DFT results

We ran rev-vdW-DF2 on Mo substituting for Sc in ScZrN2 [P4/mmm] (1 in 8) (remark: doubtful: it includes the strain energy of another functional's geometry) and found that its substitution energy is 3.6 eV. We ran HSE06 on Ni at the Cr position in Ca₂CrTaO₆ [C2/m, No. 12] (1 in every 4 substituted) (remark: not the ground state; doubtful: it includes the strain energy of another functional's geometry) and found that its substitution energy is 4.1 eV. We ran optB88-vdW on As at the Cd position in Cu₂CdSnTe₄ [I4̄2m, No. 121] (1 in every 4 substituted) (remark: doubtful: it includes the strain energy of another functional's geometry) and found that its substitution energy is 1.8 eV. We ran HSE06 on Zn substituting for Sn (site 1 of 2) in AuAg12Sn3 [Amm2] (1 in 6) and found that its substitution energy is 0.0 eV. When Ti at the Sc position in ScIn₂N₃ [P3̄m1, No. 164] (1 in every 4 substituted) is calculated with mBEEF (remark: doubtful: it includes the strain energy of another functional's geometry), the substitution energy is 1.8 eV. When Zr substituting for Y in YInGeS4 [P21] (1 in 4) is calculated with r²SCAN, the substitution energy is 2.1 eV. We ran r²SCAN on Co at the Pt position (next to 3 Pt and 3 Te) in mitrofanovite Pt₃Te₄ (1 in every 12 substituted) and found that its substitution energy is 1.3 eV. We ran MS1 on In substituting for Si (8-fold site) in Sc2Pt4AlSi3 [P-4m2] (1 in 12) (remark: doubtful: it includes the strain energy of another functional's geometry) and found that its substitution energy is 0.8 eV. When P at the As position in Sc₅Co₂As [Fmmm, No. 69] (1 in every 4 substituted) is calculated with PBEsol, the substitution energy is -0.2 eV. When Ge at the P position (site 3 of 3) in ordered InP₀.₅As₀.₂₅Sb₀.₂₅ [Pmm2, No. 25] (1 in every 8 substituted) is calculated with r²SCAN, the substitution energy is 1.2 eV. When Zn at the Sb position (site 1 of 3) in BiSb₃S₆ [P2₁/m, No. 11] (1 in every 12 substituted) is calculated with r²SCAN, the substitution energy is -0.1 eV. When Ag at the Pd position (next to 4 Hf and 8 Pd) in HfPd₆Al [P4/mmm, No. 123] (1 in every 24 substituted) is calculated with r²SCAN+rVV10, the substitution energy is 0.8 eV. We ran PET-OMAD-S (machine-learned potential) on Pt at the Cu position (site 4 of 4) in Ag₃Cu₂ [P4mm, No. 99] (1 in every 16 substituted) and found that its substitution energy is -0.6 eV. When Ga at the Si position (site 3 of 5) in ordered Sn₀.₁₈₇₅Si₀.₃₁₂₅Ge₀.₅ [Pm, No. 6] (1 in every 10 substituted) is calculated with PBEsol, the substitution energy is -0.2 eV. We ran LDA on N at the C position in MgZr₃C₂ [P6₃/mmc, No. 194] (1 in every 12 substituted) (remark: doubtful: it includes the strain energy of another functional's geometry) and found that its substitution energy is -2.6 eV. When W at the Ti position (next to 4 Ru and 4 Ti) in Ti₃Ru [Fm3̄m, No. 225] (1 in every 24 substituted) is calculated with r²SCAN, the substitution energy is 0.8 eV. We ran r²SCAN+D3(BJ)-ATM+SOC on Hf at the Ti position (site 1 of 2) in Ti₄SnC₂Se [P6̄m2, No. 187] (1 in every 16 substituted) (remark: doubtful: it includes the strain energy of another functional's geometry) and found that its substitution energy is 0.1 eV. When Y substituting for Mo in 2H-MoTe2 [P63/mmc] (1 in 8) is calculated with rev-vdW-DF2 (remark: doubtful), the substitution energy is -0.4 eV. We ran PBEsol on Te at the Se position in Pd₃Tl₂Se₂ [R3̄m, No. 166] (1 in every 8 substituted) and found that its substitution energy is 0.2 eV. We ran PBEsol on Pd at the Rh position in Nb₅Ir₄Rh [P4/mmm, No. 123] (1 in every 4 substituted) and found that its substitution energy is 0.1 eV. When Nb at the W position in WMo₅Co₇ [R3m, No. 160] (1 in every 4 substituted) is calculated with SevenNet-0 (machine-learned potential), the substitution energy is -0.1 eV. We ran PBEsol on Y at the Ca position (7-fold site) in CaGe₂ [P3̄m1, No. 164] (1 in every 12 substituted) and found that its substitution energy is 0.1 eV. When Se at the Br position in vacancy-ordered double perovskite Cs₂TeBr₆ (1 in every 24 substituted) is calculated with r²SCAN, the substitution energy is 2.3 eV. We ran MACE-MPA-0 (machine-learned potential) on Ge at the N position (site 5 of 6) in BaN₆ [P2₁/m, No. 11] (1 in every 48 substituted) and found that its substitution energy is 2.7 eV. We ran PBEsol on Sn at the P position (site 8 of 8) in γ-MnP₄ (1 in every 32 substituted) and found that its substitution energy is 2.4 eV. We ran HSE06 on La substituting for Y in YMnCrSi2 [I-4m2] (1 in 5) and found that its substitution energy is -0.1 eV. We ran PBEsol on Li at the Cu position in 2H-YCuO₂ [P6₃/mmc, No. 194] (1 in every 8 substituted) and found that its substitution energy is -2.0 eV. When S at the Sb position in CdGaSbSe [R3m, No. 160] (1 in every 13 substituted) is calculated with r²SCAN+rVV10+SOC (remark: doubtful: it includes the strain energy of another functional's geometry), the substitution energy is -0.1 eV. We ran PET-OMat-S+D3(BJ) (machine-learned potential) on Se at the Mo position in rhombohedral MoS₂ (1 in every 12 substituted) and found that its substitution energy is 5.7 eV. When Se substituting for P in BaMg2P2 [I4/mmm] (1 in 18) is calculated with optB88-vdW (remark: doubtful: it includes the strain energy of another functional's geometry), the substitution energy is -0.5 eV. When Sb substituting for S (next to 2 Pb and 4 Sn) in SnPbS2 [Pmmm] (1 in 12) is calculated with PBEsol, the substitution energy is 1.5 eV. We ran MS-B86bl on As at the Ge position in SrMg₆Ge₂ [P4/mmm, No. 123] (1 in every 8 substituted) (remark: doubtful: it includes the strain energy of another functional's geometry) and found that its substitution energy is -0.7 eV.